[r2SCAN meta-GGA] sapphire (Al2O3), complex of a vacancy on the Al sublattice and N replacing O (V_Al–N_O), charge state -3, C1 symmetry: average N–Al bond length over 3 bonds to the defect N = 1.849 Å, total magnetic moment (spin contribution) = 1 Bohr magnetons
[LAK ΔSCF on r2SCAN geometries] amorphous 1:4:1 indium-gallium-zinc oxide, O atom (neighbours Ga at 1.92 Å (which has 4 O), Zn at 2.13 Å (4 O), In at 2.14 Å (6 O), In at 2.16 Å (5 O); 3.77 Å from the defect) at an O vacancy holding two H (charge 0; as two H on metals; the missing O was bonded to 2 Ga and 1 Zn; nearest metals Ga at 1.8 Å, Ga at 2.4 Å, Zn at 2.6 Å, Ga at 3.0 Å and Ga at 3.6 Å) (remark: not checked against measurements; a learned potential made the glass; includes a lasting rearrangement of the glass): O 1s binding energy relative to the average for oxygen in the defect-free film = 0.39 eV
[r2SCAN+rVV10] WF6 adsorbed on bare tetragonal SrTiO3(001) with TiO2 termination, adsorbed without dissociation, 0.83/nm² (remark: the real surface's reconstruction is left out; at best metastable, as a reacted form is lower in r2SCAN+rVV10): surface distortion energy = 2.01 eV, ΔE_def of the adsorbate = 3.68 eV, adsorbate-slab interaction energy, excluding deformation energies = -8.23 eV, non-local dispersion part of the adsorption energy = -0.43 eV
[optB88-vdW//rev-vdW-DF2] reaction AlH(hfac)* → AlH* + hfac* on Al/Cu-terminated θ-CuAl2(101), hfac: hexafluoroacetylacetonate (remark: this method puts whole depositions too far uphill; the surface itself rearranges): reaction energy with each species adsorbed separately = 1.04 eV
[r2SCAN+rVV10] freestanding (100)-oriented tetragonal Hf0.5Zr0.5O2 (P42/nmc) thin film with a thickness of 8 cation layers, alternating Hf/Zr planes, coverage of 1 O_ads (peroxo) per 37 Å² per side, indexed to a 3.6 × 3.6 × 5.2 Å cell (remark: not checked against measurements; it may have no barrier to the lower form; only metastable): σ_surf along the 5.18 Å cell vector (tension-positive convention) = -0.15 N/m, in-plane surface stress normal to the 5.18 Å lattice vector (positive = tensile) = 5.03 N/m, magnitude of the surface shear stress along the 5.18 Å cell edge = 0.04 N/m
[r2SCAN+rVV10] amorphous HfO2 with a surface fluorine density of 6.7 nm⁻², surface Hf atom (bonded to 5 O and F, and to O of the adsorbate; 3.3 Å below the adsorbate-free surface's top heavy atom) beside intact adsorbed acetylacetone (enol), adsorption density 0.84 nm⁻² (remark: one small patch, and a learned potential made the glass; the surface is metastable, as it has a lower form): shortest Hf–O bond length = 1.99 Å, max. Hf-O bond distance = 2.57 Å, r(Hf-F) = 2.11 Å, Hf–O bond length to the adsorbate = 2.29 Å
[r2SCAN+rVV10] H-covered Ge(100)-(2×1) at 1 ML (one H per dimer atom), reaction Ge-H* + Zr(NMe2)4 → Ge-NMe2* + ZrH(NMe2)3 (ligand's swap with surface hydrogen), 1.28 nm² surface cell (remark: not checked against measurements): adsorption energy before reaction, E(adsorbed) − E(separated) = -0.70 eV, reaction energy ΔE, separated reactants → separated products = 0.80 eV, E(adsorbed products) − E(separated reactants), before desorption = -0.36 eV, energy needed to release the adsorbed product into the gas phase = 1.15 eV
[RPBE ΔSCF on r2SCAN+rVV10 geometries] (111)-oriented CoSi2 with a bare surface ending in the atomic planes Si, Co, Si, Cl atom (bonded to Sn; one of 2 alike) of intact adsorbed SnCl4, adsorption density 0.91 nm⁻² (remark: not checked against measurements; partly dissociated, with a bond stretched by over 18%; at best metastable, as a reacted form is lower): ΔBE(Cl 2p3/2) vs. Cl bonded to Sn in SnCl4(g) (adsorbate-free surface work function Φ added) = -3.06 eV
[rev-vdW-DF2] H2O on Mo(110) in the presence of preadsorbed EtCp (2.3 ligands/nm²), surface cell area 1.75 nm²: total net Bader charge summed over the adsorbate atoms = -0.08 e, Δφ on adsorption = -0.08 eV, maximum harmonic vibrational wavenumber of the adsorbate = 3559 cm-1
[HSE06 ΔSCF] model 2 of the SiO2/Si(001) interface, Si atom (bonded to 1 O at 1.68 Å and 3 Si at 2.36 to 2.38 Å; 1.9 Å from the defect's centre; 2.6 Å into the Si from the interface) at a regular Si-Si bond with added Cl (charge 0; spin moment 1 μB; 1.0 Å into the Si from the interface) in a stack (remark: atoms' shifts narrowly missed their lab check; one small model of the interface; the mean of any spin-split line; the named bond stays whole, and another breaks; the frozen core made Si's shifts 12% too large in test molecules): Si 2p core-level shift (CLS) referenced to the same atom in the defect-free cell = 0.07 eV
[RPBE on rescaled r2SCAN geometries] OsAl in Pm-3m, freestanding [110]-oriented nanowire, 0.99 nm in diameter,, periodic Al12Os12 cell of 24 atoms, current parallel to the wire, at 300 K (remark: not checked against measurements; partly reconstructed from the ideal cut; very sensitive to the Fermi level): G_ball = 1.72 G₀, ballistic electrical conductance divided by cross-section area = 0.171 ×10¹⁵ S/m², ballistic G/A as a fraction of the bulk value = 0.128, σ/σ_bulk (same constant τ) = 0.0330
[HSE06 hybrid DFT] rutile SnO2 in P42/mnm, Ga on Sn's site next to Ta on Sn's site, in its lowest form at each charge (remark: not checked against measurements): relaxation volume at charge +1, Fermi level at the top of the valence band = -5.2 Å^3, defect relaxation volume in charge state +1 at EF = E_CBM = 3.6 Å^3
[r2SCAN+rVV10] HfO2 in the polar orthorhombic Pca2_1 structure with Y replacing 6.25% and Ce replacing 3.12% of the cations, charge-balanced by vacancies on 1.56% of the O sites, stress-free, one Hf29Y2CeO63 SQS, monodomain, 1 = long axis, 3 = polarization direction with fluorite as the nonpolar reference (remark: not checked against measurements): stiffness coefficient C11 = 382 GPa, stiffness coefficient C22 = 392 GPa, stiffness coefficient C33 = 390 GPa, stiffness coefficient C23 = 130 GPa, stiffness coefficient C13 = 121 GPa, stiffness coefficient C12 = 151 GPa
[DFT-LDA] AgLaP2S6 (monolayer, CuInP2S6-type), relaxed from polar initial geometry, dipole pointing downward (remark: not checked against measurements): lattice constant a = 6.248 Å, separation of the two outermost atomic planes = 3.30 Å, out-of-plane 2D polarization (positive upward) = -3.18 pC/m, vacuum-to-vacuum electrostatic potential step (top minus bottom) = -0.360 V
[RPBE on r2SCAN geometries] IrAl in Pm-3m, Ni diffusing by the vacancy mechanism, replacing aluminum, with an aluminum-site vacancy as its partner (remark: the same calculation in r2SCAN missed its lab check; may not be converged with the cell's size): Ea for diffusion at constant cv = 2.84 eV
[r2SCAN meta-GGA] TaN in P-62m, interstitial Si (Si_i) (remark: not checked against measurements; may not be converged with the cell's size; it pushes an atom of N off its site): dissolution energy of Si, referenced to bulk Si = 6.65 eV